Computed values

| formula | space group | case | functional | result | expt. |
|---|---|---|---|---|---|
| V7N9 | P63/mcm | no spin | r²SCAN | density 5.46 g cm⁻³; cohesive energy per atom 5.73 eV/atom; density of states at the Fermi level 0.66 per eV per atom | - |
| Al₂BeMgLiPTe₄ | No. 4 | - | r²SCAN | density 3.96 g cm⁻³; formation energy ΔEcp relative to the most competing phases 52 meV atom⁻¹; cohesive energy per atom 3.42 eV/atom | - |
| Al₃₅BeC₂₆As | No. 8 | - | r²SCAN | density 3.04 g cm⁻³; formation energy ΔEcp relative to the most competing phases 25 meV atom⁻¹; cohesive energy per atom 5.45 eV/atom | - |
| Sn₁₅CsTe₁₅F | No. 1 | - | r²SCAN+rVV10 | density 6.05 g cm⁻³; cohesive energy per atom 3.23 eV/atom | - |
| ordered SrGa₀.₅Al₀.₅ | No. 38 | - | r²SCAN+rVV10 | density 3.52 g cm⁻³; formation energy ΔEcp relative to the most competing phases 39 meV atom⁻¹; cohesive energy per atom 3.02 eV/atom; density of states at the Fermi level 0.79 per eV per atom | - |
| CsC4Bi2Se | P2/m | - | r²SCAN | density 5.77 g cm⁻³; formation energy ΔEcp relative to the most competing phases 57 meV atom⁻¹; cohesive energy per atom 5.06 eV/atom; density of states at the Fermi level 0.10 per eV per atom | - |
| Sc2ZrSiO4(AsO4)2 | Imma | - | r²SCAN | density 4.48 g cm⁻³; cohesive energy per atom 5.99 eV/atom | - |
| Pd₇Mn | No. 225 | - | r²SCAN | density 11.13 g cm⁻³; formation energy ΔEcp relative to the most competing phases -1 meV atom⁻¹; cohesive energy per atom 4.19 eV/atom; density of states at the Fermi level 1.10 per eV per atom | - |
| Zr36Cd18N19 | P3m1 | - | GGA-PBEsol | density 7.50 g cm⁻³; formation energy ΔEcp relative to the most competing phases 40 meV atom⁻¹; density of states at the Fermi level 0.44 per eV per atom | - |
| UNaCsS₃ | No. 63 | - | r²SCAN+rVV10 | density 4.76 g cm⁻³; formation energy ΔEcp relative to the most competing phases 110 meV atom⁻¹; cohesive energy per atom 4.46 eV/atom | - |
| beta-AgI | - | - | r²SCAN+rVV10 | density 5.63 g cm⁻³; formation energy ΔEcp relative to the most competing phases 22 meV atom⁻¹; cohesive energy per atom 2.56 eV/atom | density = 5.68 g/cm³ (iodyrite); AgI (phase not stated): cohesive energy = 453.23 kJ/mol (298 K) |
| Mg35Ir | P-6m2 | - | r²SCAN | density 2.22 g cm⁻³; formation energy ΔEcp relative to the most competing phases 21 meV atom⁻¹; cohesive energy per atom 1.89 eV/atom; density of states at the Fermi level 0.32 per eV per atom | - |